Q: What does r2SCAN meta-GGA give for Si-vacancy-assisted migration of Si-site B in orthorhombic nickel monosilicide (Pnma) (path: the lowest for long-range travel along one line) (remark: not checked against measurements)?
A: The E_m is 0.87 eV.

Q: What does r2SCAN meta-GGA give for H at an interstitial site in amorphous In-W oxide (In:W = 14:1 at. ratio) (charge state q = +1, hydroxyl with r(O–In) = 2.19, 2.22, 2.62 Å and r(H···O) = 2.18 Å to the next O) (remark: a learned potential made the glass; this method's wavenumbers just missed their lab check)?
A: The harmonic O-H stretching frequency is 3653 cm^-1, the d(O–H) is 0.972 Å and the Bader charge on H is 0.60 e.

Q: What does TASK on r²SCAN geometries give for the F-43m phase of InAs with Cd-for-In substitution at 6.25% of the In positions (doping level 1.1×10²¹ cm⁻³) (regular array of uncharged dopant atoms, r2SCAN+rVV10-optimized cell of the undoped host, spin-orbit effects omitted) (remark: not checked against measurements)?
A: The dopant scattering strength for holes 0.26 eV from the band edge at scattering vector 0.73 Å⁻¹, as rms matrix element times cell volume is 73 eV Å³.

Q: What does r²SCAN+rVV10 give for the reaction WF6 → WF5* + F* at a full inhibitor layer of acetylacetone (enol) (bound by Hacac → C5H7O2* + ½ H2; 3.4 per nm²) on bare (100) face of TiN (lateral cell area: 1.78 nm²)?
A: The W–F distance between the reacting atoms in the transition state is 2.65 Å and the F–Ti distance between the reacting atoms in the transition state is 1.96 Å.

Q: What does harmonic transition-state theory on RPBE//rev-vdW-DF2 give for the reaction CH2NH* → CHNH* + H* on Al/Sc-terminated Al3Sc(111)?
A: The log10(k_f/s⁻¹) at 200 °C is 6.5, the log10(k_f/s⁻¹) at 300 °C is 7.6, the log10(k_f/s⁻¹) at 400 °C is 8.4, the log₁₀(k_−1/s⁻¹), reverse step, per site with θ = 1 for each reacting adsorbate, T = 300 °C is 8.4 and the log10 of the fraction of gas-phase collisions with the surface that lead to reaction at 300 °C is 0.0.

Task: estimate the r²SCAN+rVV10 with HSE06 band edges result for Ag_W in 2H-tungsten(IV) selenide (remark: a further charge may be stable).
Answer: maximum stable charge state 1 e and lowest thermodynamically stable charge state -2 e

Task: estimate the r²SCAN + Landauer transport result for the fcc Rh(111) / 4 atomic planes of W2N (fcc metal with ordered N in half of its octahedral holes)(001) / fcc Rh(111) junction (layers named in order from the bottom, domain matching 15:5:15 in surface cells, strain within 2%, close-packed rows offset in azimuth by 4° then 4° relative to the preceding layer, two leads crystallographically aligned) (remark: this method missed its lab check on sharp joins of pure metals; an idealized interface; a layer is distorted or partly rebuilt; it has moments that may be an artifact; a lower structure may exist).
Answer: RA 2.66 fΩ m², mean electron reflectance 85.6 % and Landauer conductance per unit cross-sectional area 0.3220 ×10¹⁵ S/m²

Task: estimate the B2GP-PLYP-D3(BJ)//ωB97X-D3(BJ) result for the gas-phase dissociative electron attachment e⁻ + BCl3(NH3) → BCl2(NH3) + Cl⁻ (remark: not checked against measurements).
Answer: 0 K thermochemical threshold energy 1.41 eV

Q: What does r²SCAN+rVV10 with PBEsol's Born charges and ε∞ give for a rock-salt MgO supercell with 8 of its 16 Mg atoms replaced by Ca (one SQS supercell relaxed to zero stress, P1 symmetry, a_pc ≤ b_pc ≤ c_pc, monodomain, fixed-strain response at T = 0 K) (remark: this method missed its lab check; a very soft mode makes the permittivity uncertain along one axis; r2SCAN+rVV10 misses the rise in permittivity seen in real (Be,Mg)O films)?
A: The lowest principal static k-value is 20.9, the middle eigenvalue of ε_static is 23.4 and the static dielectric constant ε_s (largest principal component) is 37.3.

Q: What does r²SCAN with HSE06 band edges give for Y_Pb in antiferroelectric lead(II) zirconate (4h Wyckoff site, 8 O neighbours, mean distance 2.73 Å) (remark: a further charge may be stable; this method missed its lab check)?
A: The lowest thermodynamically stable charge state is -1 e.

Q: What does PBEsol ΔSCF on r²SCAN geometries give for the (F_O + V_O) complex in α-aluminum(III) oxide (R3̄c) (charge -1, atom: F with 3 Al at 1.73 to 2.14 Å, part of the defect) (remark: such values missed their lab check, which had only other elements)?
A: The F 1s core-level binding energy shift relative to substitutional F on the O site in charge state +1 is -2.18 eV.

Task: estimate the HISS result for Au on Si's site next to Sb on Si's site in diamond cubic Si (Fd-3m) (net spin 2 μB at charge 0 and 1 μB at charge -1) (remark: the spin is unsure; such values missed their lab check).
Answer: Franck–Condon shift d_FC in charge state 0, from the geometry of charge state -1 0.18 eV, electron–phonon coupling strength (Huang–Rhys factor) in charge state 0, from the geometry of charge state -1 12, effective mode energy in charge state 0, one-dimensional 0/-1 configuration coordinate 15 meV, Franck–Condon shift d_FC in charge state -1, from the geometry of charge state 0 0.16 eV, electron–phonon coupling strength (Huang–Rhys factor) in charge state -1, from the geometry of charge state 0 12 and effective mode energy in charge state -1, one-dimensional 0/-1 configuration coordinate 14 meV

Task: estimate the r²SCAN+rVV10//rev-vdW-DF2 result for the reaction cyclo[C(C(C)(CH3))CCHC(CH3)(O)CHCH]* → cyclo[C(C(C)(CH2))CCHC(CH3)(O)CHCH]* + H* on Ru(10-11) (remark: the same calculation in rev-vdW-DF2 missed its lab check).
Answer: barrier height from the adsorbed reactant to the transition state 0.57 eV

Task: estimate the optB88-vdW//r²SCAN+rVV10 result for the reaction [S]* + TaCl5 → Cl* + [S]TaCl4* at a full inhibitor layer of butanethiol (bound by BuSH → C4H9* + S* + ½ H2; 2.7 per nm²) on clean W(110) (lateral cell area: 1.48 nm²) (remark: not checked against measurements; an unconfirmed saddle).
Answer: transition-state energy referenced to the reactants at infinite separation -0.14 eV and E_a from the adsorbed state 0.84 eV

Task: estimate the LAK + Landauer transport result for the carbon-containing Σ = 3 (111)[11̄0] symmetrical tilt (coherent twin) boundary in face-centred cubic Cu (interstitially segregated, 6.02 solute atoms per square nanometre) (remark: the same calculation in r2SCAN missed its lab check on pure metals' clean boundaries; the solute hardly binds there; the solute's site lies off the boundary plane).
Answer: Δγ_GB (specific resistance change from the clean GB) 0.523 fΩ m², RA 0.550 fΩ m², mean electron reflectance 38.0 % and Landauer conductance per unit cross-sectional area 0.6906 ×10¹⁵ S/m²

Q: What does LAK on r²SCAN geometries give for an O atom (bonded to 1 In, 1 Ga and 1 Zn; 3.60 Å from the defect) at interstitial H (charge -1; as a hydroxyl; nearest metals Zn at 2.6 Å, In at 2.8 Å, In at 2.8 Å, Zn at 2.9 Å and Zn at 3.1 Å) in a-InGaZnO₄ at a low density of 4.75 g/cm³ (remark: such values missed their lab check; a learned potential made the glass; it may ionize in a larger cell; metals trap two of the electrons, and in HSE06 such forms are almost never as stable as charge +1; the sign means little, as η is near 1)?
A: The ¹⁷O quadrupolar coupling constant C_Q is -4.41 MHz.